When the (11-20) surface plane of CaBSi (space group P-6m2) (8.8 Å film) is calculated with PBEsol, the work function is 3.5 eV. When the (111) surface plane of cesium hexachlorocerate(IV) (Cs2CeCl6) (space group Fm-3m) (18.3 Å film) is calculated with HSE06, the mean distance to the nearest neighbour is 2.860 Å, the distance between the film's outermost nuclei is 15.47 Å and the shortest distance between two atoms is 2.595 Å. When carbon on the nitrogen site (C_N) (site 2 of 8) in InAl7N8 (space group Pm) (1 in 16) is calculated with LDA, the theoretical widest gap near the Fermi level is 2.430 eV and the theoretical gap between filled and empty levels is 0.000 eV. We ran PBEsol on the (10-10) surface plane of Zr3Ir2RhGa3 (space group P-62m) (6.2 Å film) and found that its surface energy is 2.3 J/m2. When diindium pentatelluride(I) is calculated with PET-OMat-S+D3(BJ) (machine-learned potential), the bulk modulus is 20 GPa. We ran HSE06 on the (110) surface plane of gadolinium pyrogermanate (Gd2Ge2O7) (space group C2/m) (11.1 Å film) and found that its ionization energy is 7.4 eV. We ran r2SCAN on the neutral tin vacancy (V_Sn) in CaYPt4Sn2 (space group P-6m2) (32-atom cell) and found that its density of states within about 0.4 eV of the Fermi level is 0.454 states/eV per atom. We ran PET-OMAD-S (machine-learned potential) on the neutral magnesium vacancy (V_Mg) (site 3 of 5) in Mg14AgIn (space group P4/mmm) (32-atom cell, from the pure elements) and found that its defect formation energy is 0.6 eV. We ran rSCAN on the neutral arsenic vacancy (V_As) (next to 1 B) in Ga2B4As3Sb3 (space group P3m1) (36-atom cell) (remark: doubtful) and found that its net spin moment of the cell is 1 μB. When Ge2TeS3 (space group C2) is calculated with MACE-MPA-0 (machine-learned potential), the volume is 28 Å³/atom. We ran TASK on the (100) surface plane of MnAu2Ag (space group I-4m2) (6.0 Å film) (remark: doubtful) and found that its spin polarisation near the Fermi level is -19.60 %. We ran r2SCAN on Au substituting for Pd in La2Pd2O5 (space group P42/m) (1 in 8) and found that its substitution energy is 1.7 eV. We ran PBEsol on a neutral Mn-on-Mg antisite in MgMn2Te4 (space group I41/amd) (28-atom cell) and found that its density of states within about 0.4 eV of the Fermi level is 0.679 states/eV per atom, its spin polarisation near the Fermi level is 8.83 %, its net spin moment of the cell is 36.42 μB and its largest spin moment on one atom is 4.109 μB. When Mg2ZnGa9 (space group P4/mmm) is calculated with HISS, the density of states within about 0.4 eV of the Fermi level is 0.296 states/eV per atom. We ran HSE06 on silicon on the antimony site (Si_Sb) (site 3 of 3) in In6AsSb5 (space group P-1) (1 in 10) and found that its substitution energy is 1.2 eV. When zinc on the aluminum site (Zn_Al) (4-fold site) in La2Pt4Al3Sn (space group P-4m2) (16.7% Zn) is calculated with HSE06, the density of states within about 0.4 eV of the Fermi level is 0.443 states/eV per atom.